formula & space group & case & method & remark & result \\
\hline
monoclinic magnesium zinc mercury oxide (MgZnHgO₃) & #10 & +2% strain applied along the [001] axis & GGA-PBEsol & without LO-TO splitting & highest Γ-point phonon frequency 663 cm-1 \\
orthorhombic strontium hafnium telluride (Sr₂HfTe₄) & #55 & - & r²SCAN & - & mh* (harmonic average over directions) 0.395 m0 \\
Ra2AuInO4 & P4/mmm & +0.75% biaxial strain in the (110) plane & GGA-PBEsol & without LO-TO splitting & highest Γ-point phonon frequency 622 cm-1 \\
tetragonal Mg₂ZnSe₂Te & #119 & - & PET-OMat-S (machine-learned potential) & - & atomic volume 28.1 Å³ per atom \\
half-Heusler HfIrAs & #216 & - & r²SCAN & - & lattice parameter along the a axis 6.099 angstrom; density 13.05 g/cc; average nearest-neighbor distance ⟨dNN⟩ 2.641 angstrom; avg. distance from Hf to its 4 NNs 2.641 angstrom \\
SrCa3F8 & Pm-3m & - & evGW@r²SCAN & - & calculated band-gap energy 11.86 eV \\
tetragonal barium iridium silicide (BaIr₂Si₂) & #139 & - & TM & - & N(E) within ~0.2 eV of EF 0.254 states/eV per atom \\
orthorhombic hafnium tantalum iridium oxide (Hf₂TaIrO₈) & #35 & - & GGA-PBEsol & - & shear sound speed (polycrystalline) 2.845 km s⁻¹; θD from the mean sound velocity 417.5 K \\
Fe4Pd3Pt & C222 & - & GGA-PBEsol & - & N(E) within ~0.4 eV of EF 0.955 states/eV per atom; spin polarisation near the Fermi level -64.93 %; G_Hill 72.53 GPa; modulus of elasticity (Hill average) 194.5 GPa; highest zone-center phonon frequency of the computed cell 235.1 cm-1; highest spin moment of any atom 2.939 μB \\
cubic intermetallic Rh₃Ir & #221 & - & PET-OMat-S (machine-learned potential) & - & lowest q = 0 optical phonon frequency ν_opt (minus sign if imaginary) 147.4 cm-1 \\
tetragonal intermetallic Ni₆Ga₄AlSn & #139 & - & BLYP & - & N(E) within ~0.4 eV of EF 0.380 states/eV per atom \\
cubic intermetallic NbRhSn & #216 & - & GGA-PBEsol & - & Poisson's ratio (Voigt–Reuss–Hill average) 0.324; polycrystalline longitudinal sound velocity 5.412 km s⁻¹; shear sound speed (polycrystalline) 2.762 km s⁻¹; θD from the mean sound velocity 344.3 K \\
tetragonal intermetallic Sc₃Cu₂Al & #123 & - & PET-OMat-S (machine-learned potential) & - & single-crystal elastic constant C44 61.35 GPa; Poisson's ratio (Voigt–Reuss–Hill average) 0.291; polycrystalline longitudinal sound velocity 5.529 km s⁻¹; shear sound speed (polycrystalline) 3.002 km s⁻¹; θD from the mean sound velocity 380.8 K \\
orthorhombic intermetallic La₄NiAl₃ & #25 & in the unit cell of La₄NiGa₃ & GGA-PBEsol & - & lowest q = 0 optical phonon frequency ν_opt (minus sign if imaginary) -28.75 cm-1 \\
orthorhombic ordered CsNa₀.₅Li₀.₅Te₀.₂₅Se₀.₇₅ & #42 & - & GGA-PBEsol & - & ε(0) 11.4 \\
monoclinic PbGeO₄ & #14 & - & r²SCAN & - & atomic volume 10.6 Å³ per atom \\
orthorhombic zirconium hafnium nitride (Zr₂HfN₃) & #71 & - & r²SCAN & - & atomic volume 11.9 Å³ per atom \\
tetragonal intermetallic Pt₃Cu & #139 & - & HSE06 & doubtful: it includes the strain energy of another functional's geometry & ΔE relative to Cmmm 67.57 meV atom⁻¹ \\
rhombohedral intermetallic Ca₂Pd₃Au & #166 & - & MACE-MPA-0 (machine-learned potential) & - & bulk modulus B0 79 GPa \\
ottemannite (tin sesquisulfide) & - & +1.5% strain applied along the [010] axis & HSE06 & - & distance from S to its farthest first-shell neighbor 2.684 angstrom; avg. transverse strain εT -0.793 % \\
Ba2Cd2O2SeTe & P3m1 & - & HISS & - & calculated band-gap energy 2.04 eV \\
monoclinic sodium thallium indium bromide (Na₂TlInBr₄) & #10 & +1.5% strain applied along the [100] axis & HSE06 & - & calculated Eg (direct) 3.390 eV; total energy per atom referenced to zero strain 0.357 meV atom⁻¹; uniaxial stress (tension positive) 0.238 GPa \\
trigonal hafnium zirconium platinum telluride (HfZrPtTe₆) & #156 & - & rVV10 & - & atomic volume 30.0 Å³ per atom \\
rhombohedral ordered SnS₀.₂₅Te₀.₇₅ & #166 & -1% strain applied along the [112̄0] axis & PET-OMAD-S (machine-learned potential) & - & total energy per atom referenced to zero strain 0.294 meV atom⁻¹; uniaxial stress (tension positive) -0.343 GPa \\
orthorhombic intermetallic Ta₂PtPd & #65 & - & GGA-PBEsol & without LO-TO splitting & highest Γ-point phonon frequency 206 cm-1 \\
triclinic ordered LiVSe₀.₅S₂.₅ & #1 & - & GGA-PBEsol & doubtful: it relaxed to a cell whose proportions differ from the given one's by over 8% & mh* (harmonic average over directions) 1.466 m0; G_Hill 6.82 GPa; modulus of elasticity (Hill average) 18.37 GPa; highest zone-center phonon frequency of the computed cell 542.1 cm-1; enthalpy of mixing ΔH_mix from the Cm end members LiVSe₃ and LiVS₃ -5.729 meV atom⁻¹; Poisson's ratio (Voigt–Reuss–Hill average) 0.346 \\
monoclinic Pt₃TeO₂Se₃ & #8 & - & r²SCAN+rVV10 & - & formation energy from the elements -0.39 eV atom⁻¹ \\
rhombohedral intermetallic Mo₃Co₃Al₂ & #155 & - & r²SCAN & without LO-TO splitting & highest Γ-point phonon frequency 337 cm-1 \\
trigonal lithium iridium selenide (LiIrSe₂) & #164 & - & RPA@r²SCAN & - & formation energy from the elements -0.74 eV atom⁻¹ \\
orthorhombic intermetallic MoIr₂ & #63 & - & r²SCAN & - & electron-phonon coupling constant λ 0.381; electronic mean free path at T = 300 K 8.225 nm \\
monoclinic zirconium nickel silicide (Zr₂NiSi) & #11 & - & r²SCAN & - & lowest q = 0 optical phonon frequency ν_opt (minus sign if imaginary) 108.5 cm-1 \\
rhombohedral ordered Cd₀.₈Hg₀.₂Se & #160 & at 4 gigapascals & Stillinger-Weber (force field) & - & lowest q = 0 optical phonon frequency ν_opt (minus sign if imaginary) 35.76 cm-1 \\